Computed values

crystal	case	theory	remark	energy relative to AbC AcA stacking [meV per unit cell]	interlayer separation measured between the facing planes of atoms [Å]	ΔV (top vacuum − bottom vacuum) [mV]
antiparallel bilayer of H-WTe2 on ZrS2 in AbC CbC stacking	stacking sequence read from the bottom up, capital letters denote anions, lattice-matched by strain	r2SCAN+rVV10	not checked against measurements; rough, as the gap is nearly or fully closed	83.96	3.825	458.6